DFT results

Compound, Space group, System, Method, Remark, Result
orthorhombic AlWN3, Pmc21, -, SG4, -, calculated min. direct gap 1.629 eV
monoclinic C13H11Br2N2Sb, Cm, (001) plane strained biaxially by +2%, r2SCAN, doubtful, CBM effective mass 3.80 m₀
cubic MoMnAs, P-43m, "+1.5% [110] uniaxial strain, lateral dimensions fixed", r2SCAN+SOC, -, DOS within ~0.4 eV of E_F 0.410 states/eV per atom
Ga7P5As2, I-4m2, on the lattice of In7P5As2, HSE06, -, calculated min. direct gap 0.335 eV
monoclinic C4H4N8O2, P21/c, under 1.5 GPa, PET-OMAD-S+D3(BJ) (machine-learned potential), -, minimum optical phonon frequency ω_min at the Γ point (imaginary modes negative) 58.20 1/cm
MnFe3Si4, R3, +0.8% biaxial strain in the (0001) plane, MACE-MPA-0 (machine-learned potential), -, volume per atom 11.2 Å³/atom
monoclinic Al3RhCo4Ir4, P2/m, -, HSE06, -, DOS within ~0.4 eV of E_F 0.327 states/eV per atom; spin polarization P close to the Fermi level -26.50 %; largest single-site spin moment (m_max) 2.371 Bohr magnetons
tetragonal Co2Ag, I4/mcm, same cell size and shape as Co2Cu, PBEsol, -, DOS within ~0.2 eV of E_F 0.948 states/eV per atom; spin polarization P close to the Fermi level -69.33 %; largest single-site spin moment (m_max) 1.548 Bohr magnetons
BaMgAu, P-62m, +1.5% uniaxial strain along [11-20], r2SCAN, -, mean strain normal to the load axis -0.822 %
tetragonal MgHf2Ni9, P4/mmm, (001) plane strained biaxially by +1.6%, PBEsol, -, DOS within ~0.4 eV of E_F 0.896 states/eV per atom; spin polarization P close to the Fermi level -15.99 %; largest single-site spin moment (m_max) 0.302 Bohr magnetons; mean in-plane normal stress in the tension-positive convention 3.737 GPa
tetragonal AuHg2AlSe4, I-42m, -, PET-OMat-S (machine-learned potential), -, elastic constant C44 22.94 GPa; ν (Hill average) 0.348; longitudinal wave velocity of the polycrystalline aggregate 3.172 km s⁻¹; polycrystalline transverse sound velocity 1.533 km s⁻¹; Θ_D (elastic) 169.3 K
orthorhombic Cu4AgGa, Cmmm, -, HSE06, -, DOS within ~0.2 eV of E_F 0.236 states/eV per atom
cubic Ta3VMn4Co8, Pm-3m, (111) plane strained biaxially by +0.5%, CHGNet 0.3.0 (machine-learned potential), -, strain energy E_s 0.402 meV atom⁻¹; mean in-plane normal stress in the tension-positive convention 0.998 GPa
trigonal PbGe2Se2Te, P3m1, -, r2SCAN, -, calculated VBM–CBM gap 0.64 eV
NbW7, P4/mmm, at 8 GPa, r2SCAN+SOC, -, DOS within ~0.2 eV of E_F 0.338 states/eV per atom
ZrMn2P2, I4/mmm, -, optB88-vdW, -, DOS within ~0.2 eV of E_F 0.796 states/eV per atom
trigonal Rh5PtNi4, P3m1, -2.4% uniaxial deformation along [0001], HSE06, -, calculated VBM–CBM gap 0.00 eV
ZnSeO4, I41/a, -, vdW-DF2, doubtful, directionally averaged hole effective mass (harmonic mean) 6.038 m₀
monoclinic MgCuGaTe3, Cm, same cell size and shape as MgCuInTe3, HSE06, -, calculated VBM–CBM gap 1.05 eV
FeRhNi4, Amm2, -, SCAN, -, net magnetization 1.13 μB/atom
rhombohedral GaAsO3, R3m, -, HSE06+BSE, -, BSE refractive index at 589 nm 2.101
rhombohedral TaNb2N3, R32, -, HSE06, -, compression modulus 359 GPa
cubic TiNbF6, Fm-3m, -, r2SCAN+SOC, doubtful, largest single-site spin moment (m_max) 1.111 Bohr magnetons; largest orbital moment magnitude on any atom 0.161 Bohr magnetons
monoclinic Al2ZnSnN4, Pm, -, PBEsol, -, directionally averaged hole effective mass (harmonic mean) 0.493 m₀; Voigt–Reuss–Hill shear modulus 86.31 GPa; Hill-averaged Young's modulus 221.8 GPa; ν (Hill average) 0.285; longitudinal wave velocity of the polycrystalline aggregate 7.483 km s⁻¹
zinc-blende HgTe, -, (110) plane strained biaxially by -2%, B1WC, -, strain energy E_s 6.500 meV atom⁻¹; mean in-plane normal stress in the tension-positive convention -1.452 GPa
triclinic SeS, P1, -, r2SCAN+D4, -, calculated VBM–CBM gap 1.99 eV
Co3Mn2Pd2Ni, P-4m2, -, v2-sregTM, -, net magnetization 1.77 μB/atom
hexagonal Fe4AuGeC2, P-6m2, -, LDA, -, DOS within ~0.2 eV of E_F 0.790 states/eV per atom; spin polarization P close to the Fermi level -28.95 %; largest single-site spin moment (m_max) 1.392 Bohr magnetons
tetragonal Tl2NaLaF6, I4/m, -, TASK, -, calculated min. direct gap 6.246 eV
monoclinic ordered Mg2SnS1.5Se1.5, Cm, -, MACE-MPA-0 (machine-learned potential), -, minimum optical phonon frequency ω_min at the Γ point (imaginary modes negative) 31.46 1/cm
orthorhombic Sc2PSe, Pmmn, -, HSE12, -, calculated VBM–CBM gap 0.00 eV
tetragonal Pt2CoAl3, P4/mmm, -, HSE06, doubtful: it includes the strain energy of another functional's geometry, ΔE_f -0.88 eV/atom